DFT results

crystal & space group & case & functional & energy of formation [eV per atom] & measured \\
\hline
Cd3In2Te6 & R3, No. 146 & - & r2SCAN+rVV10 & -0.47 & - \\
stannite-type Cu2HgGeTe4 & - & - & r2SCAN & -0.15 & - \\
BiSc3(BO3)4 & R32, No. 155 & - & r2SCAN+rVV10 & -3.00 & - \\
Zr2CdIn & P4/mmm, No. 123 & - & r2SCAN & -0.30 & - \\
VAl10 & Fd-3m, No. 227 & - & r2SCAN & -0.10 & - \\
NbMnCo4 & F-43m, No. 216 & - & r2SCAN & -0.13 & - \\
SrZrGeO5 & C2/c, No. 15 & - & r2SCAN & -2.99 & - \\
NdSbSe & P4/nmm & - & r2SCAN+rVV10 & -1.65 & - \\
Hf3ZrO & R3, No. 146 & - & r2SCAN & -1.20 & - \\
Magnéli phase V6O11 & - & - & HSE06 & -2.64 & formation enthalpy = -2.4977 eV/atom (298 K) \\
Hf36GaSn18P17 & P-3m1 & - & r2SCAN & -0.86 & - \\
Zr24W7ReN48 & Cm, No. 8 & - & r2SCAN & -1.39 & - \\
La2Sc3Ga4 & P21/c, No. 14 & - & r2SCAN+rVV10 & -0.67 & - \\
Na5PS4F2 & Amm2 & - & r2SCAN+rVV10 & -1.65 & - \\
TiNb2 & Cmcm, No. 63 & - & PBEsol & 0.04 & - \\
RbNa3Tl & Cmmm, No. 65 & - & r2SCAN+rVV10 & -0.04 & - \\
ZrPd5Te & P4/mmm, No. 123 & - & r2SCAN & -0.58 & - \\
Sc3Ir4Al & Pmmm, No. 47 & - & r2SCAN & -1.08 & - \\
YCrO3 & Pnma & - & r2SCAN+U+rVV10 & -3.24 & - \\
Ca2OTe & P4/nmm, No. 129 & - & r2SCAN+rVV10 & -2.58 & - \\
RbNaZnP2O7 & P21/c, No. 14 & - & r2SCAN & -2.37 & - \\
thorium disilicide & I41/amd, No. 141 & - & PBEsol & -0.67 & formation enthalpy = -42 kcal/mol (Cc (tetragonal, α), 298 K) \\
RbLiMgO2 & C2/m, No. 12 & spin-unpolarized & r2SCAN & -2.10 & - \\
Zr4Os7Ge6 & Im-3m, No. 229 & - & r2SCAN & -0.53 & - \\